Relaxed structures from a DFT study of a neutral S atom on Si's site in clean Si(001)-2×1, strained by +1.5% in its plane

They can include metastable forms and reference structures, such as a clean host or a free molecule. Learned potentials proposed many of the starting structures, and made any amorphous part.

A slab (H32SSi223), relaxed in r2SCAN+rVV10 with the first 64 atoms held:
256
Lattice="15.6054 0 0 0 15.6054 0 0 0 30" pbc="T T F"
H 1.144 1.951 6
H 2.758 1.951 6
H 5.045 1.951 6
H 6.659 1.951 6
H 8.946 1.951 6
H 10.56 1.951 6
H 12.848 1.951 6
H 14.462 1.951 6
H 1.144 5.852 6
H 2.758 5.852 6
H 5.045 5.852 6
H 6.659 5.852 6
H 8.946 5.852 6
H 10.56 5.852 6
H 12.848 5.852 6
H 14.462 5.852 6
H 1.144 9.753 6
H 2.758 9.753 6
H 5.045 9.753 6
H 6.659 9.753 6
H 8.946 9.753 6
H 10.56 9.753 6
H 12.848 9.753 6
H 14.462 9.753 6
H 1.144 13.655 6
H 2.758 13.655 6
H 5.045 13.655 6
H 6.659 13.655 6
H 8.946 13.655 6
H 10.56 13.655 6
H 12.848 13.655 6
H 14.462 13.655 6
Si 0 1.951 6.955
Si 3.901 1.951 6.955
Si 7.803 1.951 6.955
Si 11.704 1.951 6.955
Si 0 5.852 6.955
Si 3.901 5.852 6.955
Si 7.803 5.852 6.955
Si 11.704 5.852 6.955
Si 0 9.753 6.955
Si 3.901 9.753 6.955
Si 7.803 9.753 6.955
Si 11.704 9.753 6.955
Si 0 13.655 6.955
Si 3.901 13.655 6.955
Si 7.803 13.655 6.955
Si 11.704 13.655 6.955
Si 0 0 8.3
Si 3.901 0 8.3
Si 7.803 0 8.3
Si 11.704 0 8.3
Si 0 3.901 8.3
Si 3.901 3.901 8.3
Si 7.803 3.901 8.3
Si 11.704 3.901 8.3
Si 0 7.803 8.3
Si 3.901 7.803 8.3
Si 7.803 7.803 8.3
Si 11.704 7.803 8.3
Si 0 11.704 8.3
Si 3.901 11.704 8.3
Si 7.803 11.704 8.3
Si 11.704 11.704 8.3
Si 1.951 0 9.638
Si 5.852 -0.001 9.646
Si 9.753 -0.001 9.638
Si 13.655 -0.001 9.647
Si 1.951 3.901 9.639
Si 5.852 3.901 9.646
Si 9.754 3.901 9.639
Si 13.655 3.901 9.647
Si 1.95 7.803 9.638
Si 5.852 7.803 9.646
Si 9.753 7.803 9.639
Si 13.655 7.803 9.646
Si 1.951 11.705 9.639
Si 5.852 11.705 9.646
Si 9.753 11.704 9.638
Si 13.655 11.705 9.647
Si 1.95 1.95 10.978
Si 5.852 1.95 10.992
Si 9.754 1.95 10.978
Si 13.655 1.949 10.993
Si 1.95 5.852 10.978
Si 5.852 5.852 10.991
Si 9.754 5.852 10.978
Si 13.655 5.852 10.992
Si 1.95 9.754 10.978
Si 5.852 9.754 10.992
Si 9.754 9.754 10.978
Si 13.655 9.755 10.992
Si 1.951 13.655 10.979
Si 5.852 13.655 10.994
Si 9.753 13.654 10.979
Si 13.655 13.655 10.998
Si 0.008 1.949 12.329
Si 3.892 1.948 12.328
Si 7.811 1.949 12.328
Si 11.696 1.949 12.329
Si 0.009 5.852 12.329
Si 3.893 5.853 12.327
Si 7.811 5.851 12.327
Si 11.696 5.853 12.329
Si 0.008 9.755 12.329
Si 3.893 9.755 12.328
Si 7.812 9.756 12.328
Si 11.696 9.755 12.329
Si 0.011 13.654 12.333
Si 3.893 13.655 12.33
Si 7.811 13.654 12.33
Si 11.692 13.655 12.333
Si 0.015 0 13.676
Si 3.891 0 13.676
Si 7.818 -0.001 13.674
Si 11.692 0.001 13.677
Si 0.008 3.899 13.671
Si 3.884 3.901 13.668
Si 7.813 3.9 13.67
Si 11.691 3.9 13.67
Si 0.013 7.804 13.67
Si 3.891 7.804 13.67
Si 7.82 7.803 13.668
Si 11.696 7.805 13.671
Si 0.012 11.703 13.677
Si 3.886 11.705 13.674
Si 7.813 11.704 13.676
Si 11.688 11.704 13.676
Si 1.955 -0.001 15.05
Si 9.752 0.001 15.05
Si 1.946 3.899 15.04
Si 5.847 3.898 14.982
Si 9.751 3.899 15.04
Si 13.651 3.899 14.989
Si 1.952 7.805 15.04
Si 5.857 7.806 14.982
Si 9.758 7.805 15.04
Si 13.658 7.805 14.989
Si 1.951 11.703 15.05
Si 5.848 11.707 14.99
Si 9.748 11.704 15.049
Si 13.652 11.708 14.99
Si 5.856 15.602 14.99
Si 13.657 15.601 14.99
Si 13.651 1.945 16.318
Si 5.85 1.951 16.32
Si 5.852 5.852 16.307
Si 13.655 5.852 16.318
Si 5.854 9.753 16.32
Si 13.658 9.758 16.318
Si 5.852 13.655 16.326
Si 13.655 13.655 16.329
Si 1.947 1.954 16.404
Si 9.752 1.955 16.406
Si 1.939 5.852 16.388
Si 9.765 5.852 16.388
Si 1.952 9.748 16.406
Si 9.757 9.749 16.404
Si 1.947 13.654 16.405
Si 9.757 13.655 16.405
Si 3.947 1.94 17.706
Si 7.751 1.945 17.709
Si 11.745 1.944 17.706
Si 15.557 1.942 17.702
Si 3.938 5.854 17.679
Si 7.766 5.85 17.679
Si 11.748 5.851 17.703
Si 15.561 5.853 17.703
Si 3.953 9.758 17.709
Si 7.756 9.764 17.707
Si 11.752 9.762 17.702
Si 15.564 9.76 17.706
Si 3.94 13.654 17.705
Si 7.764 13.655 17.704
Si 11.747 13.656 17.715
Si 15.562 13.653 17.715
Si 3.94 3.918 19.03
Si 7.788 3.92 19.04
Si 11.781 3.896 19.042
Si 15.546 3.895 19.033
Si 3.915 7.785 19.04
Si 7.764 7.785 19.031
Si 11.764 7.809 19.033
Si 15.528 7.808 19.042
Si 11.742 0.001 19.06
Si 15.529 -0.001 19.058
Si 3.971 11.706 19.053
Si 7.776 11.708 19.056
Si 11.78 11.704 19.058
Si 15.568 11.703 19.06
Si 3.928 15.601 19.056
Si 7.733 15.603 19.052
Si 1.944 3.878 20.253
Si 9.785 3.877 20.277
Si 1.918 7.827 20.278
Si 9.759 7.826 20.253
Si 1.974 11.709 20.283
Si 9.782 11.712 20.289
Si 1.922 15.597 20.288
Si 9.729 15.6 20.282
Si 5.825 0.001 20.496
Si 13.631 0.004 20.525
Si 5.865 3.852 20.452
Si 13.672 3.9 20.514
Si 13.638 7.804 20.514
Si 5.838 7.852 20.453
Si 5.88 11.703 20.496
Si 13.678 11.701 20.525
Si 1.909 5.842 21.507
Si 9.795 5.861 21.508
Si 1.946 1.947 21.581
Si 9.749 1.937 21.598
Si 1.956 9.767 21.599
Si 9.758 9.757 21.582
Si 1.953 13.652 21.601
Si 9.751 13.658 21.601
S 5.849 5.852 21.833
Si 5.842 1.949 21.92
Si 13.653 1.961 21.915
Si 13.656 5.852 21.898
Si 13.657 9.744 21.915
Si 5.863 9.755 21.921
Si 5.852 13.655 21.909
Si 13.655 13.655 21.909
Si 7.912 1.823 23.11
Si 0.134 1.863 23.118
Si 3.767 2.041 23.096
Si 11.574 2.05 23.127
Si 3.648 5.718 23.095
Si 11.568 5.771 23.098
Si 0.138 5.933 23.098
Si 8.06 5.99 23.101
Si 0.131 9.654 23.127
Si 7.938 9.663 23.099
Si 11.572 9.843 23.117
Si 3.793 9.882 23.11
Si 3.786 13.551 23.12
Si 11.585 13.569 23.12
Si 0.119 13.741 23.12
Si 7.918 13.76 23.119
Si 10.702 0.005 23.829
Si 1.039 3.906 23.815
Si 8.763 3.871 23.787
Si 2.941 7.835 23.783
Si 10.67 7.799 23.816
Si 1.003 11.7 23.829
Si 8.789 11.714 23.817
Si 2.916 15.597 23.817
Si 0.696 0 24.5
Si 10.979 3.923 24.506
Si 0.726 7.781 24.506
Si 3.23 11.71 24.54
Si 11.01 11.705 24.502
Si 8.474 15.6 24.54
Si 3.292 3.874 24.566
Si 8.419 7.833 24.57

A slab (H32SSi223), relaxed in r2SCAN+rVV10 with the first 64 atoms held:
256
Lattice="15.6054 0 0 0 15.6054 0 0 0 30" pbc="T T F"
H 1.144 1.951 6
H 2.758 1.951 6
H 5.045 1.951 6
H 6.659 1.951 6
H 8.946 1.951 6
H 10.56 1.951 6
H 12.848 1.951 6
H 14.462 1.951 6
H 1.144 5.852 6
H 2.758 5.852 6
H 5.045 5.852 6
H 6.659 5.852 6
H 8.946 5.852 6
H 10.56 5.852 6
H 12.848 5.852 6
H 14.462 5.852 6
H 1.144 9.753 6
H 2.758 9.753 6
H 5.045 9.753 6
H 6.659 9.753 6
H 8.946 9.753 6
H 10.56 9.753 6
H 12.848 9.753 6
H 14.462 9.753 6
H 1.144 13.655 6
H 2.758 13.655 6
H 5.045 13.655 6
H 6.659 13.655 6
H 8.946 13.655 6
H 10.56 13.655 6
H 12.848 13.655 6
H 14.462 13.655 6
Si 0 1.951 6.955
Si 3.901 1.951 6.955
Si 7.803 1.951 6.955
Si 11.704 1.951 6.955
Si 0 5.852 6.955
Si 3.901 5.852 6.955
Si 7.803 5.852 6.955
Si 11.704 5.852 6.955
Si 0 9.753 6.955
Si 3.901 9.753 6.955
Si 7.803 9.753 6.955
Si 11.704 9.753 6.955
Si 0 13.655 6.955
Si 3.901 13.655 6.955
Si 7.803 13.655 6.955
Si 11.704 13.655 6.955
Si 0 0 8.3
Si 3.901 0 8.3
Si 7.803 0 8.3
Si 11.704 0 8.3
Si 0 3.901 8.3
Si 3.901 3.901 8.3
Si 7.803 3.901 8.3
Si 11.704 3.901 8.3
Si 0 7.803 8.3
Si 3.901 7.803 8.3
Si 7.803 7.803 8.3
Si 11.704 7.803 8.3
Si 0 11.704 8.3
Si 3.901 11.704 8.3
Si 7.803 11.704 8.3
Si 11.704 11.704 8.3
Si 1.951 -0.001 9.639
Si 5.852 -0.001 9.646
Si 9.753 0 9.638
Si 13.654 -0.001 9.647
Si 1.951 3.901 9.639
Si 5.852 3.901 9.646
Si 9.753 3.901 9.638
Si 13.655 3.901 9.647
Si 1.951 7.803 9.639
Si 5.852 7.803 9.646
Si 9.754 7.803 9.638
Si 13.655 7.803 9.647
Si 1.951 11.705 9.638
Si 5.852 11.705 9.646
Si 9.753 11.705 9.638
Si 13.654 11.706 9.647
Si 1.951 1.95 10.978
Si 5.853 1.95 10.992
Si 9.754 1.95 10.978
Si 13.654 1.949 10.992
Si 1.95 5.852 10.978
Si 5.853 5.852 10.992
Si 9.754 5.852 10.977
Si 13.654 5.852 10.992
Si 1.95 9.755 10.978
Si 5.853 9.754 10.992
Si 9.753 9.754 10.978
Si 13.654 9.755 10.992
Si 1.952 13.654 10.98
Si 5.853 13.655 10.994
Si 9.752 13.655 10.979
Si 13.653 13.655 10.997
Si 0.008 1.947 12.328
Si 3.894 1.949 12.328
Si 7.812 1.948 12.328
Si 11.695 1.949 12.329
Si 0.008 5.852 12.328
Si 3.893 5.852 12.327
Si 7.812 5.852 12.328
Si 11.695 5.852 12.329
Si 0.008 9.756 12.328
Si 3.893 9.756 12.328
Si 7.812 9.755 12.329
Si 11.695 9.756 12.329
Si 0.01 13.655 12.33
Si 3.895 13.655 12.331
Si 7.812 13.655 12.331
Si 11.69 13.654 12.333
Si 0.012 -0.001 13.676
Si 3.889 0.001 13.675
Si 7.814 0 13.677
Si 11.686 0.001 13.676
Si 0.013 3.899 13.668
Si 3.892 3.9 13.67
Si 7.821 3.9 13.669
Si 11.695 3.899 13.671
Si 0.007 7.805 13.669
Si 3.885 7.805 13.668
Si 7.814 7.803 13.671
Si 11.689 7.804 13.669
Si 0.013 11.706 13.675
Si 3.893 11.704 13.676
Si 7.819 11.704 13.675
Si 11.689 11.703 13.678
Si 1.953 -0.001 15.048
Si 5.851 -0.001 14.995
Si 1.952 3.897 15.037
Si 5.859 3.898 14.983
Si 9.758 3.898 15.042
Si 13.658 3.897 14.987
Si 1.946 7.807 15.036
Si 5.848 7.807 14.983
Si 9.751 7.805 15.041
Si 13.65 7.805 14.986
Si 1.955 11.708 15.045
Si 5.859 11.706 14.993
Si 13.654 11.708 14.99
Si 13.651 15.6 14.988
Si 9.748 0.001 15.053
Si 9.751 11.701 15.055
Si 13.655 1.944 16.316
Si 5.857 1.954 16.325
Si 5.853 5.852 16.306
Si 13.653 5.851 16.313
Si 5.854 9.752 16.323
Si 13.646 9.757 16.316
Si 5.856 13.655 16.328
Si 13.655 13.655 16.328
Si 1.952 1.953 16.401
Si 9.756 1.956 16.41
Si 1.938 5.852 16.382
Si 9.765 5.852 16.39
Si 9.749 9.745 16.412
Si 1.943 9.755 16.395
Si 1.954 13.656 16.407
Si 9.758 13.654 16.408
Si 3.951 1.945 17.707
Si 7.758 1.949 17.719
Si 11.753 1.941 17.706
Si 15.563 1.941 17.699
Si 3.935 5.849 17.672
Si 11.75 5.85 17.702
Si 7.767 5.855 17.681
Si 15.56 5.853 17.695
Si 7.751 9.748 17.723
Si 3.941 9.772 17.694
Si 11.743 9.753 17.71
Si 15.553 9.764 17.695
Si 3.949 13.656 17.712
Si 7.766 13.655 17.71
Si 11.749 13.654 17.716
Si 15.566 13.657 17.709
Si 3.914 3.916 19.032
Si 7.758 3.932 19.047
Si 11.763 3.895 19.036
Si 15.521 3.895 19.029
Si 3.93 7.796 19.006
Si 11.777 7.798 19.049
Si 15.537 7.812 19.023
Si 3.984 0.002 19.059
Si 11.784 -0.001 19.064
Si 15.573 0 19.055
Si 7.776 7.771 19.06
Si 3.938 11.705 19.059
Si 7.737 11.703 19.056
Si 11.747 11.701 19.057
Si 15.531 11.707 19.051
Si 7.778 15.603 19.059
Si 1.939 7.83 20.231
Si 1.909 3.879 20.257
Si 9.762 3.892 20.263
Si 9.785 7.809 20.291
Si 1.925 11.713 20.279
Si 9.738 11.704 20.281
Si 1.981 15.602 20.278
Si 9.783 15.599 20.294
Si 5.826 7.826 20.447
Si 5.891 0.015 20.513
Si 13.689 0 20.525
Si 5.821 3.883 20.461
Si 13.642 3.902 20.513
Si 13.673 7.797 20.516
Si 5.837 11.692 20.509
Si 13.637 11.702 20.52
Si 1.893 5.865 21.483
Si 1.963 1.944 21.588
Si 9.763 1.954 21.578
Si 9.848 5.837 21.552
Si 1.959 9.756 21.569
Si 9.772 9.761 21.59
Si 9.757 13.648 21.6
Si 1.959 13.658 21.594
S 5.746 5.872 21.803
Si 5.885 1.976 21.937
Si 13.67 1.961 21.908
Si 13.677 5.847 21.907
Si 5.861 9.729 21.923
Si 13.669 9.745 21.906
Si 5.862 13.653 21.914
Si 13.664 13.652 21.908
Si 3.669 5.993 23.006
Si 3.803 1.836 23.105
Si 11.58 1.892 23.086
Si 7.97 2.049 23.129
Si 0.143 2.056 23.122
Si 0.148 5.759 23.092
Si 11.623 5.955 23.13
Si 3.78 9.653 23.095
Si 11.601 9.66 23.121
Si 0.146 9.832 23.108
Si 7.95 9.807 23.109
Si 7.927 13.525 23.126
Si 0.128 13.559 23.12
Si 3.792 13.757 23.117
Si 11.595 13.751 23.119
Si 8.218 5.615 23.235
Si 1.011 0.002 23.832
Si 2.95 3.892 23.775
Si 1.054 7.787 23.816
Si 2.925 11.704 23.829
Si 10.713 11.702 23.835
Si 8.801 15.581 23.82
Si 10.726 3.932 23.916
Si 8.868 7.781 23.858
Si 3.238 0.001 24.529
Si 11.018 0.025 24.468
Si 0.74 3.923 24.507
Si 3.309 7.8 24.53
Si 11.084 7.816 24.546
Si 0.704 11.692 24.497
Si 8.486 11.666 24.523
Si 8.501 3.793 24.709

A slab (H32SSi223), relaxed in r2SCAN+rVV10 with the first 64 atoms held:
256
Lattice="15.6054 0 0 0 15.6054 0 0 0 30" pbc="T T F"
H 1.144 1.951 6
H 2.758 1.951 6
H 5.045 1.951 6
H 6.659 1.951 6
H 8.946 1.951 6
H 10.56 1.951 6
H 12.848 1.951 6
H 14.462 1.951 6
H 1.144 5.852 6
H 2.758 5.852 6
H 5.045 5.852 6
H 6.659 5.852 6
H 8.946 5.852 6
H 10.56 5.852 6
H 12.848 5.852 6
H 14.462 5.852 6
H 1.144 9.753 6
H 2.758 9.753 6
H 5.045 9.753 6
H 6.659 9.753 6
H 8.946 9.753 6
H 10.56 9.753 6
H 12.848 9.753 6
H 14.462 9.753 6
H 1.144 13.655 6
H 2.758 13.655 6
H 5.045 13.655 6
H 6.659 13.655 6
H 8.946 13.655 6
H 10.56 13.655 6
H 12.848 13.655 6
H 14.462 13.655 6
Si 0 1.951 6.955
Si 3.901 1.951 6.955
Si 7.803 1.951 6.955
Si 11.704 1.951 6.955
Si 0 5.852 6.955
Si 3.901 5.852 6.955
Si 7.803 5.852 6.955
Si 11.704 5.852 6.955
Si 0 9.753 6.955
Si 3.901 9.753 6.955
Si 7.803 9.753 6.955
Si 11.704 9.753 6.955
Si 0 13.655 6.955
Si 3.901 13.655 6.955
Si 7.803 13.655 6.955
Si 11.704 13.655 6.955
Si 0 0 8.3
Si 3.901 0 8.3
Si 7.803 0 8.3
Si 11.704 0 8.3
Si 0 3.901 8.3
Si 3.901 3.901 8.3
Si 7.803 3.901 8.3
Si 11.704 3.901 8.3
Si 0 7.803 8.3
Si 3.901 7.803 8.3
Si 7.803 7.803 8.3
Si 11.704 7.803 8.3
Si 0 11.704 8.3
Si 3.901 11.704 8.3
Si 7.803 11.704 8.3
Si 11.704 11.704 8.3
Si 1.951 -0.001 9.639
Si 5.852 -0.001 9.646
Si 9.753 0 9.638
Si 13.654 -0.001 9.647
Si 1.951 3.901 9.639
Si 5.852 3.901 9.646
Si 9.753 3.901 9.638
Si 13.654 3.901 9.647
Si 1.951 7.803 9.639
Si 5.852 7.803 9.646
Si 9.754 7.803 9.638
Si 13.655 7.803 9.647
Si 1.951 11.705 9.639
Si 5.852 11.705 9.646
Si 9.753 11.704 9.638
Si 13.654 11.706 9.647
Si 1.951 1.949 10.978
Si 5.853 1.95 10.992
Si 9.754 1.95 10.978
Si 13.654 1.949 10.992
Si 1.95 5.852 10.978
Si 5.853 5.852 10.992
Si 9.754 5.852 10.977
Si 13.654 5.852 10.992
Si 1.95 9.755 10.978
Si 5.853 9.754 10.992
Si 9.754 9.754 10.978
Si 13.654 9.755 10.993
Si 1.952 13.654 10.981
Si 5.853 13.655 10.994
Si 9.752 13.655 10.978
Si 13.652 13.655 10.997
Si 0.009 1.947 12.328
Si 3.895 1.949 12.328
Si 7.812 1.948 12.328
Si 11.695 1.949 12.328
Si 0.008 5.851 12.328
Si 3.893 5.852 12.327
Si 7.812 5.852 12.328
Si 11.695 5.852 12.329
Si 0.008 9.756 12.329
Si 3.894 9.756 12.328
Si 7.812 9.755 12.329
Si 11.695 9.756 12.329
Si 0.008 13.655 12.33
Si 3.896 13.655 12.332
Si 7.812 13.655 12.331
Si 11.689 13.655 12.333
Si 3.89 0.001 13.675
Si 7.815 0 13.676
Si 11.686 0.002 13.677
Si 0.013 3.898 13.668
Si 3.892 3.9 13.67
Si 7.821 3.9 13.669
Si 11.695 3.899 13.671
Si 0.006 7.804 13.669
Si 3.885 7.805 13.668
Si 7.814 7.803 13.671
Si 11.689 7.804 13.67
Si 0.013 11.706 13.675
Si 3.894 11.704 13.676
Si 7.82 11.704 13.675
Si 11.689 11.704 13.678
Si 0.012 15.604 13.676
Si 5.853 -0.001 14.994
Si 1.953 3.896 15.037
Si 5.859 3.897 14.984
Si 9.758 3.898 15.042
Si 13.658 3.897 14.987
Si 1.945 7.807 15.036
Si 5.847 7.806 14.983
Si 9.751 7.804 15.042
Si 13.65 7.804 14.987
Si 1.954 11.711 15.043
Si 5.86 11.706 14.993
Si 13.653 11.708 14.991
Si 1.953 15.603 15.046
Si 13.65 15.601 14.988
Si 9.747 0.003 15.054
Si 9.752 11.7 15.055
Si 13.655 1.944 16.317
Si 5.858 1.953 16.326
Si 5.851 5.852 16.307
Si 13.655 5.85 16.314
Si 5.853 9.751 16.322
Si 13.645 9.757 16.318
Si 5.856 13.655 16.328
Si 13.659 13.656 16.328
Si 1.951 1.95 16.399
Si 9.754 1.958 16.412
Si 1.938 5.851 16.381
Si 9.764 5.852 16.391
Si 9.748 9.744 16.413
Si 1.94 9.758 16.391
Si 1.959 13.657 16.408
Si 9.759 13.655 16.407
Si 3.949 1.938 17.702
Si 11.752 1.945 17.707
Si 15.563 1.941 17.699
Si 7.757 1.956 17.725
Si 3.933 5.848 17.673
Si 11.751 5.849 17.702
Si 7.765 5.854 17.68
Si 15.562 5.852 17.697
Si 7.751 9.744 17.723
Si 11.742 9.75 17.713
Si 3.936 9.773 17.689
Si 15.553 9.767 17.694
Si 3.952 13.655 17.718
Si 7.767 13.655 17.707
Si 11.751 13.655 17.714
Si 15.572 13.66 17.709
Si 3.904 3.906 19.022
Si 11.759 3.898 19.042
Si 15.524 3.894 19.03
Si 3.917 7.803 18.998
Si 15.538 7.814 19.022
Si 15.541 11.711 19.049
Si 3.986 0.001 19.065
Si 11.79 0 19.06
Si 15.582 0.001 19.057
Si 7.746 3.939 19.056
Si 7.768 7.767 19.064
Si 11.777 7.793 19.053
Si 3.94 11.702 19.062
Si 7.734 11.703 19.051
Si 11.752 11.702 19.056
Si 7.779 15.603 19.058
Si 1.934 7.834 20.237
Si 1.91 3.874 20.261
Si 9.754 3.903 20.269
Si 9.781 7.794 20.295
Si 1.93 11.711 20.287
Si 9.736 11.702 20.27
Si 1.986 15.603 20.289
Si 9.787 15.602 20.285
Si 5.808 7.825 20.437
Si 5.898 0.016 20.519
Si 13.694 0.003 20.521
Si 5.797 3.887 20.461
Si 13.645 3.904 20.512
Si 13.677 7.799 20.516
Si 5.842 11.686 20.511
Si 13.647 11.708 20.513
Si 1.888 5.864 21.477
Si 1.973 1.945 21.6
Si 9.77 1.956 21.574
Si 9.865 5.837 21.588
Si 1.961 9.756 21.579
Si 9.776 9.755 21.579
Si 9.76 13.646 21.595
Si 1.965 13.656 21.6
S 5.685 5.874 21.758
Si 5.89 1.981 21.943
Si 13.684 1.961 21.905
Si 13.697 5.849 21.911
Si 5.865 9.721 21.924
Si 13.691 9.753 21.896
Si 5.861 13.647 21.915
Si 13.678 13.657 21.907
Si 3.67 5.972 22.975
Si 3.816 1.824 23.119
Si 11.588 1.911 23.074
Si 7.984 2.046 23.137
Si 0.151 2.052 23.128
Si 0.162 5.765 23.094
Si 11.652 5.963 23.144
Si 3.787 9.655 23.096
Si 11.62 9.682 23.096
Si 0.152 9.844 23.123
Si 7.966 9.775 23.111
Si 7.929 13.509 23.128
Si 0.138 13.563 23.125
Si 3.795 13.748 23.123
Si 11.606 13.766 23.118
Si 8.296 5.574 23.342
Si 1.017 0.002 23.828
Si 2.969 3.88 23.753
Si 1.06 7.797 23.793
Si 2.929 11.701 23.824
Si 10.718 11.716 23.837
Si 8.81 15.569 23.823
Si 8.907 7.756 23.923
Si 10.762 3.94 23.994
Si 11.028 0.04 24.455
Si 0.762 3.926 24.498
Si 3.316 7.783 24.501
Si 11.134 7.847 24.523
Si 8.494 11.648 24.515
Si 0.707 11.701 24.519
Si 3.244 15.595 24.539
Si 8.532 3.744 24.786
